{"formula": "TaSiC2", "sg": "P3m1", "xc": "SevenNet-l3i5 (machine-learned potential)", "bulk elastic modulus [GPa]": 196}